Computed values

With ωB97X-D3(BJ), we obtain for the gas-phase reaction Ru(C2H5)Cp(CO) + SiF(OH)(OSiH3)2 → RuH(OSiF(OSiH3)2)(C2H5)Cp(CO) (second reactant: a molecular model of a silanol beside a fluoride; surface modeled: silica) (remark: a species has a lower, rearranged form) a q(Ru) (Hirshfeld, product) of 0.45 e. With ωB97X-D3(BJ), we obtain for the oxidative addition reaction RuH2(PF3)3 + H2 → RuH4(PF3)3 in the gas phase (remark: a species has a lower, rearranged form) a q(Ru) (Hirshfeld, product) of 0.02 e. Calculations on the gas-phase oxidative addition Ru(C2H5)Cp(CO) + CH4 → RuH(C2H5)(CH3)Cp(CO) with ωB97X-D3(BJ) yield a q(Ru) (Hirshfeld, product) of 0.37 e. Calculations on the gas-phase reaction Ru(cymene) + Si(NH2)4 → RuH(NHSi(NH2)3)(cymene) (second reactant: a molecular model of an amino group; surface modeled: silicon nitride; cymene: p-cymene) with ωB97X-D3(BJ) (remark: the new group bends back onto the metal, which a surface may not allow) yield a q(Ru) (Hirshfeld, product) of 0.34 e. Calculations on the gas-phase oxidative addition Ru(chd)(CO)2 + CH4 → RuH(CH3)(chd)(CO)2 (chd: 1,3-cyclohexadiene) with ωB97X-D3(BJ) (remark: a species has a lower, rearranged form) yield a q(Ru) (Hirshfeld, product) of 0.31 e. Calculations on the gas-phase oxidative addition Ru(CO)4 + H2O → RuH(OH)(CO)4 with ωB97X-D3(BJ) yield a q(Ru) (Hirshfeld, product) of 0.28 e. Calculations on the gas-phase oxidative addition Ru(tmm)(CO)2 + SiH2Cl2 → Ru(SiH2Cl)(tmm)Cl(CO)2 (tmm: trimethylenemethane) with ωB97X-D3(BJ) yield a q(Ru) (Hirshfeld, product) of 0.32 e. With ωB97X-V, we obtain for the gas-phase reaction Ru(dmbd)(CO)2 + C6H5OH → RuH(OC6H5)(dmbd)(CO)2 (second reactant: a molecular model of a phenolic hydroxyl; surface modeled: an oxidised carbon mask, or a resist; dmbd: 2,3-dimethylbutadiene) a q(Ru) (Hirshfeld, product) of 0.34 e. Calculations on the gas-phase addition of NH3 to RuOF4 to form Ru(NH2)(OH)F4 with ωB97X-D3(BJ) (remark: spin-contaminated) yield a q(Ru) (Hirshfeld, product) of 0.88 e. Calculations on the gas-phase oxidative addition Ru(chd)(CO)2 + Si2H6 → Ru(SiH3)2(chd)(CO)2 (chd: 1,3-cyclohexadiene) with ωB97X-D3(BJ) (remark: the path may end in a higher isomer of the product) yield a q(Ru) (Hirshfeld, product) of 0.24 e. With ωB97X-D3(BJ), we obtain for the gas-phase oxidative addition Ru(chd)(CO)2 + NH3 → RuH(NH2)(chd)(CO)2 (chd: 1,3-cyclohexadiene) a q(Ru) (Hirshfeld, product) of 0.31 e. Calculations on the gas-phase reaction RuO4 + SiCl(OSiH3)3 → RuO3(OSi(OSiH3)3)Cl (second reactant: a molecular model of a chloride; surface modeled: silica) with ωB97X-D3(BJ) (remark: a species has a lower, rearranged form) yield a q(Ru) (Hirshfeld, product) of 1.03 e and a Si Hirshfeld charge (reaction site, product) of 0.58 e. With ωB97X-D3(BJ), we obtain for the gas-phase oxidative addition of CH4 to Ru(dmbd)(CO)2 to give RuH(dmbd)(CH3)(CO)2 (dmbd: 2,3-dimethylbutadiene) (remark: a species has a lower, rearranged form; the path may end in a higher isomer of the product) a q(Ru) (Hirshfeld, product) of 0.32 e. Calculations on the gas-phase addition of HI to RuO4 to form RuO3(OH)I with ωB97X-D3(BJ) (remark: a species has a lower, rearranged form) yield a q(Ru) (Hirshfeld, product) of 0.91 e. With ωB97X-D3(BJ), we obtain for the gas-phase reaction Ru(dmbd)(CO)2 + Si(NH2)(OSiH3)3 → RuH(NHSi(OSiH3)3)(dmbd)(CO)2 (second reactant: a molecular model of an amino group on oxide; surface modeled: silicon oxynitride; dmbd: 2,3-dimethylbutadiene) a q(Ru) (Hirshfeld, product) of 0.33 e. With ωB97X-D3(BJ), we obtain for the insertion reaction RuCl2(CO)3 + SiH2 → Ru(SiH2Cl)Cl(CO)3 in the gas phase a q(Ru) (Hirshfeld, product) of 0.23 e and a q(Si) (Hirshfeld, product) of 0.19 e.